Simulation summary

- single H atom on a pristine freestanding h-BN monolayer: HSE06-D3(BJ) on r²SCAN+rVV10 geometries (remark: r2SCAN+rVV10 missed the one such barrier measured; bonds of the sheet break open; the atom probably desorbs more easily than it passes; partly strain, at r2SCAN+rVV10's lattice constant) activation energy for crossing the sheet from the site where it lands 3.21 eV
- one In atom on substrate-free graphene with a hexagonal six-atom vacancy whose 6 undercoordinated edge atoms are exchanged for N: rev-vdW-DF2 on r²SCAN+rVV10 geometries (remark: not checked against measurements; leaving the opening costs more) permeation barrier across the sheet, referenced to the landing site 0.30 eV
- one Ta atom on free-standing pristine monolayer 1T-ZrS2: RPBE on r²SCAN+rVV10 geometries (remark: not checked against measurements) permeation barrier across the sheet, referenced to the landing site 1.67 eV
- one Mg atom on free-standing graphene with a six-atom hole (one ring) whose 6 rim atoms each carry one F: HSE06+rVV10 on r²SCAN+rVV10 geometries (remark: not checked against measurements; a trap on the path costs more to leave) permeation barrier across the sheet, referenced to the landing site 0.08 eV
- one Na atom on free-standing monolayer 1H-MoS2 with one S vacancy in the upper face, at 2% biaxial tension: HSE06+rVV10 on r²SCAN+rVV10 geometries (remark: not checked against measurements) through-sheet diffusion barrier from above, starting at the landing site 5.84 eV, activation energy for passing through the sheet from below, starting from the landing site 5.65 eV
- single Cu atom on free-standing pristine h-BN monolayer: r²SCAN+rVV10 (remark: not checked against measurements) permeation barrier across the sheet, referenced to the landing site 6.47 eV
- single Zr atom on freestanding pristine monolayer NbS2 in the 1H phase: rev-vdW-DF2 (remark: not checked against measurements) permeation barrier across the sheet, referenced to the landing site 3.34 eV
- single bismuth adatom on suspended monolayer PtS2 (1T polytype) without defects: r²SCAN+rVV10 (remark: not checked against measurements) permeation barrier across the sheet, referenced to the landing site 2.95 eV
- single Ir atom on unsupported pristine monolayer hexagonal BN at 4% equibiaxial tensile strain: HSE06+rVV10 on r²SCAN+rVV10 geometries (remark: not checked against measurements) permeation barrier across the sheet, referenced to the landing site 3.71 eV
- single sodium adatom on suspended monolayer HfSe2 (1T polytype) without defects: RPBE on r²SCAN+rVV10 geometries (remark: not checked against measurements; may not be converged) permeation barrier across the sheet, referenced to the landing site 4.00 eV
- one Ta atom on free-standing monolayer h-BN with a single B vacancy: RPBE on r²SCAN+rVV10 geometries (remark: not checked against measurements; assumes that the spin changes freely; leaving the opening costs more) permeation barrier across the sheet, referenced to the landing site 1.47 eV
- one Mo atom on free-standing monolayer 1H-WSe2 with one Se vacancy in the upper face: HSE06+rVV10 on r²SCAN+rVV10 geometries (remark: not checked against measurements; the top is a crossing of two electronic states; from below, a trap on the path costs more to leave) through-sheet diffusion barrier from above, starting at the landing site 3.90 eV, activation energy for passing through the sheet from below, starting from the landing site 1.06 eV
- one Au atom on free-standing pristine graphene: RPBE on r²SCAN+rVV10 geometries (remark: not checked against measurements) permeation barrier across the sheet, referenced to the landing site 9.91 eV
- single antimony adatom on suspended monolayer HfSe2 (1T polytype) without defects: HSE06+rVV10 on r²SCAN+rVV10 geometries (remark: not checked against measurements; may not be converged) permeation barrier across the sheet, referenced to the landing site 2.72 eV
- one Sb atom on suspended single-layer 1H-WS2 with a pair of neighbouring V_S in the upper face: RPBE on r²SCAN+rVV10 geometries (remark: not checked against measurements) through-sheet diffusion barrier from above, starting at the landing site 6.83 eV, activation energy for passing through the sheet from below, starting from the landing site 4.50 eV
- one Bi atom on free-standing monolayer 1H-MoSe2 with two Se vacancies, one in each face and as close as they can be: HSE06+rVV10 on r²SCAN+rVV10 geometries (remark: not checked against measurements) permeation barrier across the sheet, referenced to the landing site 2.03 eV
- one Mo atom on free-standing graphene with a single C vacancy under 2% biaxial tensile strain: rev-vdW-DF2 on r²SCAN+rVV10 geometries (remark: not checked against measurements; leaving the opening costs more) permeation barrier across the sheet, referenced to the landing site 3.70 eV
- one Sc atom on free-standing monolayer 1H-TaS2 with two S vacancies, one in each face and as close as they can be: rev-vdW-DF2 (remark: not checked against measurements) permeation barrier across the sheet, referenced to the landing site 2.81 eV
- one W atom on free-standing single-layer trigonal-prismatic (1H) MoS2 with one top-face S vacancy, at 6% biaxial tensile strain: RPBE on r²SCAN+rVV10 geometries (remark: not checked against measurements) through-sheet diffusion barrier from above, starting at the landing site 1.25 eV, activation energy for passing through the sheet from below, starting from the landing site 1.25 eV
- individual In atom on a free-standing 1H-WSe2 membrane with a defect cut from its upper face by removing one W and three Se atoms bonded to it: rev-vdW-DF2 on r²SCAN+rVV10 geometries (remark: not checked against measurements; leaving the opening costs more) through-sheet diffusion barrier from above, starting at the landing site 0.59 eV, activation energy for passing through the sheet from below, starting from the landing site 0.54 eV, trans-sheet penetration energy barrier measured from the deepest adsorption or binding site 0.52 eV
- one Au atom on free-standing monolayer 1H-MoS2 with Re in place of one Mo: HSE06+rVV10 on r²SCAN+rVV10 geometries (remark: not checked against measurements) permeation barrier across the sheet, referenced to the landing site 4.72 eV
- one Y atom on free-standing graphene with a hexavacancy (one ring removed): r²SCAN+rVV10 (remark: not checked against measurements; the atom falls into the opening, which then holds it; leaving the opening costs more) permeation barrier across the sheet, referenced to the landing site 0.00 eV
- one Ag atom on suspended single-layer 1H-WS2 with a pair of neighbouring V_S in the upper face: r²SCAN+rVV10 (remark: not checked against measurements) through-sheet diffusion barrier from above, starting at the landing site 6.03 eV, activation energy for passing through the sheet from below, starting from the landing site 4.59 eV
- single Se atom on a pristine freestanding h-BN monolayer: HSE06-D3(BJ) on r²SCAN+rVV10 geometries (remark: r2SCAN+rVV10 missed the one such barrier measured; bonds of the sheet break open; the atom probably desorbs more easily than it passes; partly strain, at r2SCAN+rVV10's lattice constant) activation energy for crossing the sheet from the site where it lands 8.10 eV